Computed values

Task: estimate the hybrid DFT (HSE06) result for H in an interstitial position (H_i) in boron nitride (F-43m) (charge 0, spin 1/2, about C3v symmetry, nucleus: B with 4 N at 1.54 to 1.57 Å, 2.23 Å from the atom with the most spin, mean of 3 alike) (remark: in a test radical the isotropic part was over 25% off the all-electron value).
Answer: ¹¹B isotropic HFCC 14.6 MHz and dipolar hyperfine coupling T of ¹¹B (A∥ = a_iso + 2T) -0.99 MHz